Crystal, Symmetry, Case, Functional, Remark, Result
Ca9Te2SeC9, #189, -, MACE-MPA-0 (machine-learned potential), -, bulk modulus B_0 65 GPa
CdMgSSe, #26, "(010) facet, 14.4 Å thin film", HISS, -, ionisation energy 7.05 eV
In6NAs5, Cm, "Sn substituting for As (site 2 of 3), 1 in 15", r2SCAN, "doubtful: the moment doesn't fit the electron count, so bands are partly filled on this k-mesh", net spin magnetisation per cell 0.871 μ_B; max. atomic spin moment m_s 0.180 μ_B
Ag5Pt5Sr2, #47, "gold-for-platinum substitution (next to 5 Ag and 3 Pt), substitution level 1/10", PBEsol, -, substitution energy E_sub -0.04 eV
FeSn4, P4/mcc, "(101) surface, 4.2 Å film", HSE06, -, magnetic moment per atom 0.51 μ_B/atom
VNbTa2O10, #38, "neutral oxygen vacancy (site 1 of 6), calculated in a cell of 28 atoms", DD-r2SCANH, -, computed widest DOS gap near the Fermi level E_F 3.333 eV; computed energy gap between occupied and unoccupied states 3.333 eV; net spin magnetisation per cell 2 μ_B; max. atomic spin moment m_s 0.797 μ_B
Sc4SSe5, #12, -, r2SCAN, "doubtful: the average over energy may be far from the value at the Fermi level itself, and can even change the other way", DOS near E_F (about ±0.4 eV) 0.105 states/eV per atom
Pb2NaCsBr6, #146, "neutral lithium in an interstitial position, calculated in a cell of 30 atoms", HSE06, -, computed widest DOS gap near the Fermi level E_F 1.994 eV; computed energy gap between occupied and unoccupied states 1.495 eV; net spin magnetisation per cell 1 μ_B; max. atomic spin moment m_s 0.322 μ_B
perovskite CrInO3, -, "(001) facet, 5.2 Å thin film", HSE06, not the ground state, surface energy γ 1.57 J/m²
Te6As7P, #6, -, rev-vdW-DF2, -, DOS near E_F (about ±0.4 eV) 0.223 states/eV per atom; excess enthalpy over a mechanical mixture of R-3m Te3As4 and R-3m Te3P4 -0.678 meV atom⁻¹
TaZr3C2, #164, -, MACE-MPA-0 (machine-learned potential), -, bulk modulus B_0 123 GPa
CdCa2PSb, #36, -, r2SCAN, -, average volume per atom 27.1 Å3/atom
InGa2P3, Pmn21, "neutral In-on-Ga antisite (site 2 of 2), 24-atom cell, from the pure elements", PBEsol, -, formation enthalpy 0.52 eV
MoTaHf2Si2, #26, "(110) facet, 9.7 Å thin film", PBEsol, -, work function 3.31 eV
RhIrLa2Mg4, #38, "(010) facet, 8.3 Å thin film", r2SCAN+SOC, -, computed energy gap 0.00 eV
Mg3GeSi4N8, #5, "neutral magnesium-on-silicon antisite defect (site 2 of 3), 32-atom simulation cell, with respect to the elemental phases", LDA, doubtful: it includes the strain energy of another functional's geometry, formation enthalpy 0.52 eV
GaZnMg, #187, "silver-for-zinc substitution, substitution level 1/12", r2SCAN, -, DOS near E_F (about ±0.4 eV) 0.267 states/eV per atom
V6AuSi, Pm-3, "neutral Au-on-V antisite, 32-atom cell", PBEsol, -, DOS near E_F (about ±0.4 eV) 1.158 states/eV per atom; net spin magnetisation per cell 0.000 μ_B; max. atomic spin moment m_s 0.000 μ_B
Ta2La3N6, #139, "(101) facet, 7.9 Å thin film", r2SCAN+SOC, -, ionisation energy 2.35 eV
Co5Mn, #123, "(101) facet, 11.9 Å thin film", r2SCAN, -, computed energy gap 0.00 eV
FeTa5, #123, "(110) facet, 9.0 Å thin film", PBEsol, -, surface energy γ 2.68 J/m²
Ta4VCrC4, R-3m, "neutral H interstitial, 40-atom cell", TM, -, DOS near E_F (about ±0.4 eV) 0.467 states/eV per atom; spin polarization near the Fermi level 25.96 %; net spin magnetisation per cell 7.403 μ_B; max. atomic spin moment m_s 1.963 μ_B
Sn3SrCs4Se9, #146, "neutral cesium vacancy (8-fold site), calculated in a cell of 34 atoms", HSE06, -, computed widest DOS gap near the Fermi level E_F 2.240 eV; computed energy gap between occupied and unoccupied states 0.194 eV; net spin magnetisation per cell 1 μ_B; max. atomic spin moment m_s 0.252 μ_B
Zn5Au, #11, "(001) facet, 11.3 Å thin film", PBEsol, -, work function 4.61 eV